- dicobalt nitride in No. 58: r2SCAN meta-GGA formation energy 0.19 eV/atom
- Ag3Cu7 in C2/m: r2SCAN meta-GGA formation energy 0.11 eV/atom
- Ni8W in No. 139: N12 formation energy -0.08 eV/atom
- Au7Si2 in No. 164: WC (remark: doubtful: it includes the strain energy of another functional's geometry) formation energy 0.10 eV/atom